Computed values

Crystal, Symmetry, Case, Method, Remark, Result
ordered AlP0.25As0.75, Amm2, -, PET-OMAD-S (machine-learned potential), -, energy relative to the Cm order with 42% unlike pairs 1.560 meV/atom
VMoCl6, P-31m, -, RPBE, -, net moment 0.48 μB/atom
Al4PbBaTe8, P422, (001)-plane biaxial strain: +3%, SevenNet-l3i5 (machine-learned potential), -, "energy relative to the unstrained cell 8.339 meV/atom; mean in-plane stress, positive in tension 1.208 GPa"
NaICl2, R-3m, -, DFT (PBE), doubtful: the cell is unstable against strain in DFT, elastic constant C11 11.88 GPa; elastic constant C12 24.74 GPa; elastic constant C13 4.35 GPa; elastic constant C33 17.59 GPa; elastic constant C44 6.19 GPa
LiGaO2, Pna21, -1.5% uniaxial strain along [010], DFT (PBEsol), -, "hole mass (harmonic mean over directions) 1.171 m_e; energy relative to the unstrained cell 0.920 meV/atom; uniaxial stress, positive in tension -1.606 GPa"
RuZrSr2O6, I4/m, under an applied pressure of 3 GPa, DFT (PBE), -, net moment 0.20 μB/atom
ordered Cd0.5Zn0.5S0.5Se0.5, Pmm2, -, r2SCAN meta-GGA, -, static permittivity 9.5
ordered Cd0.625Hg0.375S0.875Se0.125, R3m, +1.5% strain applied along the [0001] axis, DFT-LDA, -, volume 24.9 Å³/atom